Simulation summary

Compound; System; Method; Remark; Segregation energy from the film's middle (negative if favorable) [eV per Nd]
a free-standing (001) film of 6 cation layers cut from polar orthorhombic (Pca21) ZrO2; polar axis c, 1×2 cell, with 2 × (OH⁻ added on the positive face and H⁺ added on the negative face), doped with 2 Nd for Zr and 1 O vacancy per 53 Å² cell, dopants in the outermost cation layer at the polarization's positive face; r2SCAN+rVV10; "this method missed its lab check; includes a lasting rearrangement of the host; includes a rearrangement of a face with the dopants in the middle"; -0.583